First-principles data

rev-vdW-DF2 gives an ordered monolayer of the thiol C11H25NS (R-SH → RS* + ½ H2, R = 11-aminoundecyl) on uncoated RuAl(110) substrate (remark: this kind of calculation missed its lab check; r2SCAN+rVV10's magnetism here may be an artefact) a most stable coverage by energy per molecule (among 3.19, 3.99 and 5.32) of 3.99 molecules/nm².

optB88-vdW on rev-vdW-DF2 geometries gives an ordered monolayer of the amine C18H39N (R-NH2 → RNH2*, R = octadecyl) on clean Ru(0001) single-crystal surface (remark: this kind of calculation missed its lab check) a most stable coverage by energy per molecule (among 3.97, 4.54 and 5.29) of 3.97 molecules/nm².

BEEF-vdW on rev-vdW-DF2 geometries predicts that an ordered monolayer of the sulfonic acid C4H10O3S (R-SO3H → RSO3* + H*, R = butyl, H* on a surface anion) on bare hexagonal La2O3(0001) (remark: this kind of calculation missed its lab check; at one density or more, includes a rearrangement of the surface) has a most stable coverage by energy per molecule (among 2.99, 3.74 and 4.99) of 3.74 molecules/nm².

BEEF-vdW on rev-vdW-DF2 geometries gives an ordered monolayer of the carboxylic acid C12H25NO2 (R-COOH → RCOO* + H*, R = 11-aminoundecyl, H* on a surface anion) on uncoated GaN(10-10) substrate (remark: this kind of calculation missed its lab check) a most stable coverage by energy per molecule (among 2.43, 3.04 and 4.06) of 3.04 molecules/nm².